| compound | space group | functional | maximum TSM electromechanical coupling k² [%] | maximum e_31,f [C/m2] | maximum piezoelectric energy-harvesting figure of merit (FOM) [GPa] |
|---|---|---|---|---|---|
| BaVOF₄ | Fdd2, No. 43 | r²SCAN+U and HSE06 | 3.8 | 0.46 | 1.4 |
| GaPSe₂S₂ | P1, No. 1 | r²SCAN+rVV10 and r²SCAN | 0.7 | 0.17 | 0.34 |